Ta4FeP (P4/mcc): theory against experiment

Density
- calculated, r²SCAN: 14.37 g/cm³
- calculated, PBEsol: 14.58 g/cm³
- experiment: 14.45 g/cm³ (Nb4CoSi type, X-ray density, X-ray diffraction)

Lattice constant c
- calculated, r²SCAN: 5.072 Å
- calculated, PBE: 5.085 Å
- calculated, PBEsol: 5.031 Å
- experiment: 5.006 Å (Nb4CoSi type, X-ray diffraction)

Lattice constant a
- calculated, r²SCAN: 6.076 Å
- calculated, PBEsol: 6.059 Å
- calculated, PBE: 6.11 Å
- experiment: 6.101 Å (Nb4CoSi type, X-ray diffraction)